DFT results

We ran r2SCAN0 on Al2 As2 Ga1 In1 P2 [Pmm2] (remark: doubtful: it includes the strain energy of another functional's geometry) and found that its energy of mixing from InGa3As2P2 and InAl3As2P2 in the Pmm2 structure is -0.838 meV/atom.